| Formula | Symmetry | Case | Theory | Result | measured |
|---|---|---|---|---|---|
| cubic PtV$_6$Si | Pm$\bar{3}$ | - | r2SCAN | volume 13.3 Å³ per atom | - |
| Ca3AgOsO6 | R-3c | - | r2SCAN | magnetisation μ0M in r2SCAN 0.00 T | - |
| monoclinic Mn$_2$O$_4$H | P2$_1$/m | - | r2SCAN+U | volume 9.4 Å³ per atom | - |
| CuInF6 | R-3 | - | r2SCAN | capacity on filling it with Li 90 mAh/g; mean voltage of filling it with Li 4.96 V | - |
| rhombohedral Co$_2$CuO$_4$ | R3m | - | r2SCAN | largest atomic moment 2.38 μB; magnetisation 0.00 T; size of the spin polarisation at Fermi level 0.0 %; lead of parallel spins over the best other order -26 meV per magnetic atom | - |
| Ge2HoRu4V2 | P4/mmm | - | PBE | shear modulus 77 GPa; Young's modulus 201 GPa | - |
| tetragonal GaFeLi$_2$O$_4$ | I$\bar{4}$2m | - | r2SCAN | formation energy -2.02 eV per atom | - |
| Ni2FeSe4 | C2/m | - | r2SCAN | formation energy -0.34 eV per atom | - |
| SrCuBi | P63/mmc | - | r2SCAN | bulk modulus 46 GPa | - |
| tetragonal CuMnHf$_2$ | P4/mmm | - | r2SCAN | formation energy -0.09 eV per atom | - |
| triclinic TiFe$_3$O$_6$ | P1 | - | r2SCAN+U | calculated least direct gap 1.24 eV | - |
| orthorhombic UBN | Cmcm | NM calculation | r2SCAN | formation energy -1.12 eV per atom | - |
| Gd(OH)2Cl | P21/m | - | PBE | net magnetic moment 0.00 μB per atom | - |
| triclinic H$_5$As$_3$O$_{10}$ | P1 | - | r2SCAN | formation energy -1.13 eV per atom | (As2O5)3(H2O)5 (phase not stated): formation enthalpy -4248.4 kJ/mol (298 K) |
| monoclinic TaSnF$_7$ | P2$_1$ | - | r2SCAN+rVV10 | formation energy -3.18 eV per atom | - |
| triclinic NiVO(OH)$_4$·H$_2$O | P1 | - | PBEsol | formation energy -1.29 eV per atom | - |
| RbBiO3 | R-3 | - | r2SCAN | density 6.19 g/cm³; cohesive energy 3.57 eV/atom | - |
| BaPa2O6 | P-62m | - | r2SCAN | net magnetic moment 0.00 μB per atom | - |
| trigonal Ce$_2$O$_2$S | P$\bar{3}$m1 | - | r2SCAN | volume 19.0 Å³ per atom | - |
| Ta4RuC3 | P3m1 | - | r2SCAN | net magnetic moment 0.00 μB per atom | - |
| cubic UY$_3$N$_4$ | Pm$\bar{3}$m | - | r2SCAN | calculated band gap 0.00 eV | - |
| rhombohedral Ti$_2$LaNaO$_6$ | R32 | - | r2SCAN+rVV10 | volume 11.4 Å³ per atom | - |
| orthorhombic ordered Rb$_{1.5}$Li$_{0.5}$S | Ibam | - | r2SCAN | formation energy -1.19 eV per atom | - |
| monoclinic Sn$_2$Fe$_3$F$_{13}$ | C2 | - | PBE | density 3.97 g/cm³; energy above competing phases 51 meV/atom; cohesive energy 4.18 eV/atom; states at Fermi level 0.20 per eV per atom | - |